First-principles data

AuRhO2 [P63/mmc] by LDA+U -> hole mass (harmonic mean over directions) 3.407 m_e